According to PBEsol+D3, a (110)-oriented surface of Ga3 N2 P1 (Cmc2$_{1}$) (10.2 Å slab) has an electron affinity χ of 3.99 eV. According to r2SCAN, Co8 Cu2 Ni1 (C2/m) has an electronic density of states near the Fermi level (within about 0.4 eV) of 0.748 states/eV per atom, a spin polarization around the Fermi energy of -64.39 % and a maximum local spin moment of 1.958 Bohr magnetons.